First-principles data

Crystal  Space group  Case  Theory  Remark  Result
LiBiGe2O6  P4/mmm  -  GGA-PBE  -  density 6.946 g/cm³; mean distance to the nearest neighbour 2.035 Å; lattice constant a 3.774 Å; lattice constant c 7.675 Å; mean distance from the Ge site to its 6 nearest neighbours 1.905 Å
NbSi2CGe2  P3m1  -  GGA-PBEsol  -  density 5.502 g/cm³; mean distance to the nearest neighbour 2.193 Å; lattice constant a 3.074 Å; lattice constant c 11.30 Å; mean distance from the Nb site to its 4 nearest neighbours 2.653 Å
MnNi  R-3m  -  GGA-PBEsol  not the ground state; doubtful  density 9.176 g/cm³; mean distance to the nearest neighbour 2.421 Å; lattice constant a 2.421 Å; lattice constant c 12.15 Å; mean distance from the Mn site to its 12 nearest neighbours 2.441 Å
ordered GaTe0.5Se0.5  P3m1  -  r2SCAN+D3(BJ)  doubtful  density 5.259 g/cm³
Cd5Hg3Te8  Pm  Pm order with 46% unlike pairs  r²SCAN  -  density 6.402 g/cm³; mean distance to the nearest neighbour 2.840 Å; lattice constant a 8.023 Å; lattice constant b 4.644 Å; lattice constant c 15.21 Å; β of the conventional cell 90.00 °
BaSn2PAs  P4mm  -  r²SCAN  -  density 4.649 g/cm³; mean distance to the nearest neighbour 2.799 Å; lattice constant a 5.192 Å; lattice constant c 6.369 Å; mean distance from the Sn site to its 8 nearest neighbours 3.230 Å
AlPN2  Pmma  -  rev-vdW-DF2  -  density 3.017 g/cm³; mean distance to the nearest neighbour 1.747 Å; lattice constant a 5.723 Å; lattice constant b 3.330 Å; lattice constant c 4.965 Å; mean distance from the P site to its 3 nearest neighbours 1.742 Å
PtSTe  Cm  -  GGA-PBEsol  -  density 9.200 g/cm³; mean distance to the nearest neighbour 2.491 Å; lattice constant a 18.80 Å; lattice constant b 3.815 Å; lattice constant c 5.364 Å; β of the conventional cell 93.10 °